First-principles data

With band alignment in G0W0 (on r2SCAN's bands), we obtain for a Ga₃SbO₆F₂(0001) slab [#163] an E_vac − E_VBM at the G0W0 level of 12.30 eV and an EA (G0W0, most stable surface) of 6.79 eV.
With r2SCAN, we obtain for RuY₂Si [#38] a ρ of 5.81 g cm⁻³, an energy above the convex hull of competing phases of 53 meV atom⁻¹, a cohesive energy E_c of 5.46 eV atom⁻¹ and a total density of states (TDOS) at E_F of 0.54 per eV per atom.